Simulation summary

## monoclinic AsNb3P3Ta (Cm)
DFT-PBE results
formation energy from the elements: -0.9 eV/atom

## orthorhombic PbSe (Cmcm), isolated sheet, 1-layer-thick film
DFT-PBE results
remark: doubtful: it includes the strain energy of another functional's geometry
formation energy from the elements: -0.5 eV/atom

## monoclinic MoNbS4 (C2/m), isolated sheet, 1-layer-thick film
DFT (LDA) results
remark: doubtful: it includes the strain energy of another functional's geometry
formation energy from the elements: -1.1 eV/atom

## Ni3S2 (R32)
SevenNet-l3i5 (machine-learned potential) results
formation energy from the elements: -0.4 eV/atom
experiment: formation enthalpy = -216.3 kJ/mol (hexagonal, 298 K)

## cubic Br4CsK3 (Im-3m)
SevenNet-l3i5 (machine-learned potential) results
formation energy from the elements: -1.8 eV/atom

## triclinic HfO8TiZr2 (P1)
DFT-r2SCAN results
remark: doubtful: it includes the strain energy of another functional's geometry
formation energy from the elements: -3.7 eV/atom

## HfTi3Si2Ge2 (Fmmm)
DFT-PBEsol results
formation energy from the elements: -0.5 eV/atom

## trigonal Cu4NaO2S2 (P3m1)
DFT-PBEsol results
formation energy from the elements: -0.4 eV/atom

## monoclinic GeSi5W3 (C2)
DFT-PBEsol results
formation energy from the elements: -0.3 eV/atom

## rhombohedral CuMn4 (R-3m)
DFT-r2SCAN results
remark: doubtful: it includes the strain energy of another functional's geometry
formation energy from the elements: 0.5 eV/atom

## tetragonal AsCsFe2Si (I4mm)
MACE-MPA-0 (machine-learned potential) results
formation energy from the elements: -0.1 eV/atom

## orthorhombic HfN5NbTiZr2 (Imm2)
DFT (LDA) results
remark: doubtful: it includes the strain energy of another functional's geometry
formation energy from the elements: -2.0 eV/atom

## monoclinic Ge7Sn3 (Cm)
AM05 results
remark: doubtful: it includes the strain energy of another functional's geometry
formation energy from the elements: 0.1 eV/atom

## monoclinic HfSe2 (P2_1/c)
MACE-MPA-0 (machine-learned potential) results
formation energy from the elements: -1.2 eV/atom

## AlB3P2As2 (R3m)
DFT (LDA) results
formation energy from the elements: -0.1 eV/atom

## hexagonal GeSn (P6_3mc)
PBE+D3(BJ) results
remark: doubtful: it includes the strain energy of another functional's geometry
formation energy from the elements: 0.0 eV/atom

## LuB2C2 (P4/mbm)
DFT (LDA) results
formation energy from the elements: -0.5 eV/atom

## rhombohedral Li2NbO6Ta (R3)
RPBE results
remark: doubtful: it includes the strain energy of another functional's geometry
formation energy from the elements: -2.5 eV/atom

## trigonal AsGa2P (P3m1)
DFT-PBEsol results
remark: doubtful: it includes the strain energy of another functional's geometry
formation energy from the elements: -0.3 eV/atom

## NiB (Cmcm)
DFT-PBEsol results
formation energy from the elements: -0.3 eV/atom
experiment: formation enthalpy = -46.4 kJ/mol (orthorhombic, 298 K)

## orthorhombic As2Ga3Sb (Imm2)
DFT-PBE results
remark: doubtful: it includes the strain energy of another functional's geometry
formation energy from the elements: -0.3 eV/atom

## PbCdTe2 (R-3m)
DFT-PBE results
formation energy from the elements: -0.3 eV/atom

## C40 Si2Ta
DFT-PBE results
formation energy from the elements: -0.5 eV/atom
experiment: formation enthalpy = -28 kcal/mol, or -0.405 eV/atom (approximate value)

## LiFeN (P63mc)
DFT-PBE results
remark: doubtful: it includes the strain energy of another functional's geometry
formation energy from the elements: -0.2 eV/atom